CdSnSSe (P4/mmm) by SevenNet-0 (machine-learned potential) => cell volume per atom 24.3 Å³ per atom
Mn3Co3Sn2 (Amm2), -1% biaxial strain in the (001) plane by CHGNet 0.3.0 (machine-learned potential) => cell volume per atom 13.9 Å³ per atom
CoCu (P6₃/mmc) by PBEsol => cell volume per atom 10.9 Å³ per atom
PbMgSeTe (R3m) by PBEsol => cell volume per atom 26.9 Å³ per atom